1. Cd3Zn2O5 (R-3m, No. 166): MACE-MPA-0 (machine-learned potential) volume 12 Å³/atom
2. GeSi9 (I-4m2, No. 119), ε_[100] = +1.6%, uniaxial: DFT (PBEsol) lattice constant c 27.05 Å, density 2.638 g/cm³, mean distance to the nearest neighbour 2.361 Å, shortest distance from Ge to its first shell of neighbours 2.388 Å, longest distance from Ge to its first shell of neighbours 2.399 Å, mean transverse strain -0.349 %
3. ReCrO4 (Immm), +2.25% uniaxial strain along [001]: DFT (PBE) longest distance from Cr to its first shell of neighbours 2.164 Å, mean transverse strain -0.319 %
4. Mn2Au (I4/mmm): SevenNet-0 (machine-learned potential) (remark: not the ground state; doubtful: it relaxed to a cell whose proportions differ from the given one's by over 8%) formation energy 0.1 eV/atom
5. SnGeSi4 (P3m1), +0.75% uniaxial strain along [1-100]: DFT (PBE) lattice constant a 4.058 Å, lattice constant c 9.905 Å, density 3.587 g/cm³, mean distance to the nearest neighbour 2.426 Å, shortest distance from Sn to its first shell of neighbours 2.538 Å, longest distance from Sn to its first shell of neighbours 2.624 Å
6. LiFeH4 (Cmmm, No. 65): DFT (PBE) volume 8 Å³/atom
7. MgHgSe2 (Pm, No. 6), (001)-plane biaxial strain: +1%: DFT (PBEsol) hole mass (harmonic mean over directions) 0.453 m_e, energy relative to the unstrained cell 1.244 meV/atom, mean in-plane stress, positive in tension 0.745 GPa
8. SnGeSi6 (Amm2, No. 38), ε_[010] = +1.6%, uniaxial: GFN1-xTB (tight binding) volume 23 Å³/atom